r2SCAN+D3(BJ)+SOC run on TiAlTa2C4 (P2/m, no. 10) finished: enthalpy of formation = -0.62 eV atom⁻¹
MACE-MPA-0 (machine-learned potential) run on MgCr2SnO6 (R3, no. 146) finished: G_VRH = 86.68 GPa, E_VRH = 224.5 GPa, C11 = 304.7 GPa, C12 = 138.7 GPa, C13 = 122.5 GPa, C33 = 271.9 GPa